Formula & System & Theory & Remark & Mean barium–ligand distance [angstrom] & Minimum Ba bond distance d$_{min}$ [angstrom] & Ba effective coordination number & Greatest distance of any Ba atom from its ideal site [angstrom] & Mean bismuth–ligand distance [angstrom] & Minimum Bi bond distance d$_{min}$ [angstrom] \\
\hline
Ba-site co-substituted BaZrO$_3$ perovskite (1 Bi + 1 Li, 8-f.u. cell) & lowest arrangement found, stress-free, space group P4mm & r2SCAN+rVV10 & not checked against measurements & 2.919 & 2.741 & 11.2 & 0.20 & 2.263 & 2.261 \\